formula  case  method  remark  result
adsorbed W(CO)6 on the hydroxylated (-111) surface of monoclinic HfO2, with 2.3 terminal and 2.3 bridging OH groups per nm²  molecularly adsorbed at 0.76 per nm²  r2SCAN+rVV10  not checked against measurements; a bond of the surface opens  adsorption energy (negative if bound) -1.26 eV
MeCHO adsorbed on bare Ru(0001)  coverage 0.99 per nm², intact  rev-vdW-DF2  the same calculation in r2SCAN+rVV10 missed its lab check; at best metastable, as a reacted form is lower in r2SCAN+rVV10  adsorption energy (negative if bound) -1.20 eV
Cu(hfac)2 adsorbed on Al-terminated θ-CuAl2(001) precovered with 1.6 CH3CH(CH2)CH3 per nm²  1.83 nm² cell, hfac: hexafluoroacetylacetonate  RPBE//rev-vdW-DF2  the same calculation in rev-vdW-DF2 missed its lab check on clean surfaces; the surface itself rearranges; an adsorbed state may be short-lived; it may split as it lands; the layer has a lower arrangement that the search missed  adsorption energy (negative if bound) -2.14 eV; change in adsorption energy from the clean surface (positive if weaker) 1.14 eV
4-methylamino-3-penten-2-one adsorbed on α-cristobalite SiO2(101) with 4.9 single silanols per nm²  molecularly adsorbed at 0.61 per nm²  RPBE-D3//r2SCAN+rVV10  the same calculation in r2SCAN+rVV10 missed its lab check  adsorption energy (negative if bound) -1.10 eV
atomic Cl adsorbed on bare amorphous InGaZnO4  coverage of 0.86 nm⁻²  r2SCAN+rVV10  not checked against measurements; the gap nearly closes, so it's sensitive to the cell and method; one small patch, and a learned potential made the glass  adsorption energy (negative if bound) -2.04 eV; adsorption energy (against half a free Cl2 molecule) -0.73 eV
MeSH adsorbed on hydroxylated anatase TiO2(001), with 4.7 terminal OH per nm²  molecularly adsorbed at 0.78 per nm²  ωB97M-V//r2SCAN+rVV10  not checked against measurements; the real surface's reconstruction is left out  adsorption energy (negative if bound) -0.55 eV
WCl5/α-Al2O3(0001) adsorption system, fluorinated surface with 15.3 bridging fluorine atoms/nm²  molecularly adsorbed at 0.73 per nm²  ωB97M-V//r2SCAN+rVV10  not checked against measurements  adsorption energy (negative if bound) -0.43 eV
Si(OEt)4 adsorbed on bare Ge(100), with buckled dimers (p(2×2))  molecularly adsorbed at 0.78 per nm²  RPBE-D3//r2SCAN+rVV10  the same calculation in r2SCAN+rVV10 missed its lab check  adsorption energy (negative if bound) -0.91 eV
BCl3 adsorbed on the β-Si3N4(0001) surface bearing 6.0 F and 6.0 NH groups per nm²  molecularly adsorbed at 0.67 per nm²  RPBE-D3//r2SCAN+rVV10  not checked against measurements  adsorption energy (negative if bound) -0.32 eV
HCOOH adsorbed on Mo(110) precovered with 8.9 Cl per nm²  1.12 nm² cell  RPBE//rev-vdW-DF2  the same calculation in rev-vdW-DF2 missed its lab check on clean surfaces  adsorption energy (negative if bound) 0.09 eV
CH2CHNCH2/NiSi2(111) (Si-terminated)  -  optB88-vdW//rev-vdW-DF2  the same calculation in rev-vdW-DF2 missed its lab check  adsorption energy (negative if bound) -1.96 eV; formation energy (against CH4(g), NH3(g) and H2(g)) 2.96 eV
RuO4 adsorbed on Si(100)-(2×1) with one OH and one H per dimer, all OH on the same side of the row  molecularly adsorbed at 0.85 per nm²  rev-vdW-DF2//r2SCAN+rVV10  not checked against measurements; the gap nearly closes, so it's sensitive to the cell and method; at best metastable, as a reacted form is lower in r2SCAN+rVV10; a bond of the surface opens  adsorption energy (negative if bound) -2.45 eV
AlCl3/F-covered GaN(0001), 3 F per 4 top Ga  molecularly adsorbed at 0.95 per nm²  r2SCAN+rVV10  not checked against measurements; partly dissociated, with a bond stretched by over 18%; the slab has an unscreened polarization field; counts from the monomer, though the vapour can be largely dimers; at best metastable, as a reacted form is lower in r2SCAN+rVV10; a bond of the surface opens  adsorption energy (negative if bound) -3.68 eV
HCN adsorbate on a Si/Ti-terminated (131) slab of C54-type TiSi2 (bulk axes a < b < c)  -  optB88-vdW//rev-vdW-DF2  the same calculation in rev-vdW-DF2 missed its lab check; the surface itself rearranges  adsorption energy (negative if bound) -2.12 eV; formation energy (against CH4(g), NH3(g) and H2(g)) 0.98 eV
Ti(NMe2)4 adsorbed on hydroxylated bixbyite Y2O3(111), with 3.1 bridging OH per nm²  molecularly adsorbed at 0.52 per nm²  ωB97M-V//r2SCAN+rVV10  not checked against measurements  adsorption energy (negative if bound) -1.90 eV
SiH3(NMe2) adsorbed on 4H-SiC(0001), with one OH on each top Si atom  molecularly adsorbed at 1.02 per nm²  RPBE-D3//r2SCAN+rVV10  not checked against measurements; an idealized termination  adsorption energy (negative if bound) -0.46 eV
NH2-adsorbed slab of hydroxylated β-Ga2O3(010) with 5.8 terminal OH and 5.8 bridging OH per nm²  molecularly adsorbed at 0.73 per nm²  RPBE-D3//r2SCAN+rVV10  not checked against measurements  adsorption energy (negative if bound) -0.70 eV
H2O adsorbed on hydroxylated wurtzite ZnO(10-10), with 3.0 terminal OH, 3.0 bridging OH and 3.0 H2O per nm²  molecularly adsorbed at 0.75 per nm²  RPBE-D3//r2SCAN+rVV10  not checked against measurements  adsorption energy (negative if bound) -0.52 eV
H2O* on O-precovered Rh(111), 11.9 O nm⁻²  slab cell with a surface area of 1.01 nm²  optB88-vdW//rev-vdW-DF2  the same calculation in rev-vdW-DF2 missed its lab check on clean surfaces  adsorption energy (negative if bound) -0.72 eV; change in adsorption energy from the clean surface (positive if weaker) -0.21 eV
SO2/Ir(111), clean surface  molecularly adsorbed at 0.98 per nm²  vdW-DF2  the same calculation in r2SCAN+rVV10 missed its lab check  adsorption energy (negative if bound) -0.83 eV
HfCl4 on the fluorinated rutile GeO2(110) surface carrying 5.6 terminal and 5.6 bridging F atoms per nm²  molecularly adsorbed at 0.93 per nm²  ωB97M-V//r2SCAN+rVV10  not checked against measurements; depends on the slab's thickness  adsorption energy (negative if bound) -0.61 eV
tBuOH adsorbed on bare W(110)  coverage 0.88 per nm², intact  vdW-DF2  the same calculation in r2SCAN+rVV10 missed its lab check  adsorption energy (negative if bound) -0.76 eV
SiCl3CH2CHCH2 on Ni/Si-terminated NiSi(111)  -  RPBE//rev-vdW-DF2  the same calculation in rev-vdW-DF2 missed its lab check  adsorption energy (negative if bound) -0.57 eV; formation energy (against CH4(g), SiH4(g), HCl(g) and H2(g)) 0.56 eV
SiCl3OH/t-WSi2(112) (Si-terminated)  -  RPBE//rev-vdW-DF2  the same calculation in rev-vdW-DF2 missed its lab check  adsorption energy (negative if bound) 0.12 eV; formation energy (against H2O(g), SiH4(g), HCl(g) and H2(g)) -2.71 eV